crystal  symmetry  case  functional  specific surface energy [J m-2]
Er3As5O12  P1  (001) surface  r2SCAN  0.70